Simulation summary

formula, method, remark, ΔrH(298 K) [kJ/mol]
vapor-phase exchange reaction of RhCl(CO)2 with SiH3N(CH3)2 yielding Rh(N(CH3)2)(CO)2 and SiH3Cl, PBE0-D3(BJ)//ωB97X-D3(BJ), not checked against measurements, 21.4